Computed values

r2SCAN+rVV10+SOC run on monoclinic TlInTiF6 (Cm) finished: hole effective mass m_h* harmonically averaged over directions = 2.218 m_e